Calculated properties

Q: What does PBE0-D3(BJ)//ωB97X-D3(BJ) give for gaseous Si(NMe2)(OMe)2 (name: (dimethylamido)dimethoxosilicon) (remark: not checked against measurements)?
A: The vertical ionization energy is 7.16 eV, the AIE is 5.71 eV, the electron affinity (vertical) is 0.29 eV, the adiabatic electron affinity (EA_a) is 1.16 eV and the vertical detachment energy (VDE) of the anion is 1.97 eV.